First-principles data

Within rVV10, In4Se3S (R3m) (+1% uniaxial strain along [11-20], other dimensions held) (remark: doubtful: the gap is so narrow that the bands may be crossed or inverted) is found to have a theoretical smallest valence-to-conduction band gap at the same k-point of 0.195 eV.
Within HSE, Mg8SeSTe6 (Pm) (+1% uniaxial strain along [010]) is found to have a theoretical smallest valence-to-conduction band gap at the same k-point of 3.293 eV, an energy difference ΔE with respect to the unstrained lattice of 0.382 meV atom⁻¹ and a uniaxial stress (tension positive) of 0.391 GPa.
Within DD-RSH-CAM, gallium orthotantalate (GaTaO4) (Cmmm, No. 65) is found to have a theoretical smallest valence-to-conduction band gap at the same k-point of 4.594 eV.
Zn4Mg4S7Se (P3m1, No. 156) was studied in HSE, where its theoretical smallest valence-to-conduction band gap at the same k-point equals 3.147 eV.